Simulation summary

According to LDA, Ba4HfSnPb2O12 in P4/mmm has a calculated band gap of 0.35 eV.
According to PBE, Zn2Al5 in C2/m (-1.5% biaxial strain in the (001) plane) (remark: doubtful) has an energy relative to the unstrained cell of 2.105 meV/atom.
At the PBE level, HfMoN2 in P-6m2 (+2.4% biaxial strain in the (11-20) plane, other dimensions held) (remark: doubtful) shows an energy relative to the unstrained cell of 27.65 meV/atom.
According to SevenNet-l3i5 (machine-learned potential), NbMoCN in P3m1 (+3% uniaxial strain along [1-100], other dimensions held) has an energy relative to the unstrained cell of 11.41 meV/atom and a uniaxial stress, positive in tension of 10.36 GPa.
According to r2SCAN, CSi3 in P3m1 has a calculated band gap of 0.00 eV.
At the PBEsol level, Co6PtNi in P-6m2 (+2% uniaxial strain along [11-20]) shows a magnetic moment of 1.37 μB per atom.
At the PBE level, Sn2CGe in P3m1 shows an elastic constant C44 of 31.95 GPa, a Poisson's ratio (Hill average) of 0.266, a Vickers hardness (empirical estimate) of 5.209 GPa, a longitudinal speed of sound in a polycrystal of 4.330 km/s, a transverse speed of sound in a polycrystal of 2.445 km/s and an elastic Debye temperature of 284.0 K.
At the PBEsol level, SnSiC2 in P63mc (P3m1 order with 50% unlike pairs) shows a volume of 13.0 Å³ per atom.
At the HSE06 level, Mn4O5 in Cmcm (remark: not the ground state) shows a calculated band gap of 0.00 eV.
At the r2SCANh level, NiO in R-3m shows a largest spin moment on one atom of 1.625 μB. As measured, it has an ordered moment of 2 μB (rhombohedral, for Ni, neutron diffraction).
At the PBE level, PdNi3Si4 in Pm (remark: doubtful: it includes the strain energy of another functional's geometry) shows a formation energy of -0.48 eV per atom.
At the MACE-MPA-0 (machine-learned potential) level, ScInO3 in R3c (+0.5% biaxial strain in the (10-10) plane) (remark: without LO-TO splitting) shows a highest zone-center phonon of 601 cm⁻¹.
At the r2SCAN level, PbCdTe2 in I4/mcm shows a lattice constant a of 8.093 Å, a lattice constant c of 7.463 Å, a density of 7.811 g/cm³, a mean distance to the nearest neighbour of 3.030 Å, a shortest distance from Pb to its first shell of neighbours of 3.481 Å and a longest distance from Pb to its first shell of neighbours of 4.047 Å.
At the SevenNet-0 (machine-learned potential) level, Cu5NiSn2 in Pmm2 shows a lowest optical phonon at the zone centre (negative if imaginary) of 68.10 cm⁻¹.
According to MACE-MPA-0 (machine-learned potential), Mn2ZrSnO6 in R3 has a bulk modulus of 167 GPa.
At the PBEsol level, Li2NbBiO6 in R-3 shows a calculated band gap of 1.46 eV.